compound	space group	case	method	result	experimental value
orthorhombic Cu9Al27SbAs17Se18	Pmm2	(100)-oriented surface	r²SCAN	surface energy γ 0.73 J/m2	-
tetragonal Hf2Al	I4/mcm	-	GGA-PBEsol	D_calc 10.74 g/cm³; E_compound − E_competing phases 66 meV per atom; density of states at the Fermi level 0.98 per eV per atom	density 10.283 g/cm³ (X-ray)